Computed values

Formula; System; Method; Remark; Ionization potential (IP) [eV]
AgBiPCl; sheet, +2% biaxial strain in its plane; DFT (PBEsol); doubtful; 4.07
InS (indium(II) sulfide); two-dimensional crystal, uniaxially strained in-plane by +1.6%, normal to a shortest lattice vector; DFT (PBE); -; 6.31
HfS2 (hafnium disulphide); two-dimensional crystal, uniaxial strain εxx = +2%, x ∥ shortest lattice vector; DFT (PBE); -; 6.41
CuCl (cuprous chloride); two-dimensional crystal; DFT (PBEsol); -; 5.42
In5GaTe2Se4; two-dimensional crystal, both in-plane lattice constants changed by +3%; DFT (PBE); doubtful; 5.73
ordered W0.5Mo0.5S2; two-dimensional crystal; DFT (PBE); -; 5.81
PbO (lead monoxide); two-dimensional crystal; LDA+U; -; 4.85
ordered Mg0.5Cd0.5Cl2; two-dimensional crystal; revPBE+D3(BJ); -; 7.85
ordered AlSe0.5S0.5; two-dimensional crystal; DFT (PBEsol); -; 5.93
TeO2; sheet; DFT (PBE); -; 6.08
ZrSnS4; two-dimensional crystal; hybrid DFT (HSE06); -; 7.24
Sb2S3; sheet, -0.5% biaxial strain in its plane; DFT (PBEsol); -; 5.77
ordered Cd0.5Zn0.5Cl2; two-dimensional crystal, both in-plane lattice constants changed by +2%; optB88-vdW; -; 8.22
ordered Sn0.5Ge0.5Se; two-dimensional crystal; HSE06@PBE; -; 5.02
ZrPtS2Se2; sheet; HSE03; -; 5.77
ScSbSeTe2; two-dimensional crystal; DFT (PBE); doubtful; 5.09